crystal; space group; system; method; remark; result
trigonal Ta₂N; P3̄1m, trigonal; Y diffusion by exchange with a vacancy, on the Ta sublattice, in a pair with one Ta vacancy; PBEsol on r2SCAN geometries; "not checked against measurements; activation energies built on it missed their lab check"; "in-plane migration barrier, (001) plane 3.71 eV; upper bound on the migration barrier for three-dimensional diffusion 4.25 eV; maximum saddle-point energy of the dopant-moving jumps, with the lowest dopant–vacancy pair as zero 2.39 eV"
diffusion of the pair of substitutional Ag and a vacancy on Si sites along the (114)[1-10] symmetric tilt grain boundary in C11b WSi2; -; -; DFT (PBEsol); not checked against measurements; "Em along [11̄0] 1.68 eV; Em along [221̄] 3.58 eV; lowest activation energy for migration along the boundary minus that in the bulk 0.94 eV"